First-principles data

Calculations on NiRhP (P4/nmm) (r2SCAN structure) with LAK + Boltzmann transport with a constant relaxation time (remark: the same calculation in r2SCAN missed its lab check on Hall coefficients for a constant mean free path; a component's sign depends on the scattering that is assumed) yield an ordinary Hall coefficient for B ∥ a and ωcτ ≪ 1 at 295 K (RH < 0 for electrons) of -1.99 ×10⁻¹⁰ m³/C, a low-field ordinary Hall coefficient RH at 295 K for B ∥ c of 5.01 ×10⁻¹⁰ m³/C and an ordinary Hall coefficient R0 in the weak-field limit at 295 K, averaged over directions (negative for electron-like carriers) of 0.344 ×10⁻¹⁰ m³/C.

Calculations on LaAg3Al2 (P6/mmm) (structure optimized with r2SCAN) with r2SCAN + spin-orbit coupling + Boltzmann transport with a constant mean free path (remark: the same calculation in r2SCAN missed its lab check) yield an ordinary Hall coefficient for B ∥ a and ωcτ ≪ 1 at 295 K (RH < 0 for electrons) of 1.39 ×10⁻¹⁰ m³/C, a low-field ordinary Hall coefficient RH at 295 K for B ∥ c of 3.36 ×10⁻¹⁰ m³/C and an ordinary Hall coefficient R0 in the weak-field limit at 295 K, averaged over directions (negative for electron-like carriers) of 2.05 ×10⁻¹⁰ m³/C.

Calculations on ZrOs2 (P63/mmc) (r2SCAN structure) with LAK + Boltzmann transport with a constant mean free path (remark: the same calculation in r2SCAN missed its lab check) yield an ordinary Hall coefficient for B ∥ a and ωcτ ≪ 1 at 295 K (RH < 0 for electrons) of 0.055 ×10⁻¹⁰ m³/C, a low-field ordinary Hall coefficient RH at 295 K for B ∥ c of -3.44 ×10⁻¹⁰ m³/C and an ordinary Hall coefficient R0 in the weak-field limit at 295 K, averaged over directions (negative for electron-like carriers) of -1.11 ×10⁻¹⁰ m³/C.

Calculations on tantalum dihydride (Fm-3m) with r2SCAN + Boltzmann transport with electron-phonon scattering (remark: this method missed its lab check on Hall coefficients for a constant mean free path) yield an ordinary low-field Hall coefficient RH at 295 K (negative for electrons) of -2.45 ×10⁻¹⁰ m³/C and a phonon-limited Hall mobility μH at 295 K of 12 cm²/Vs.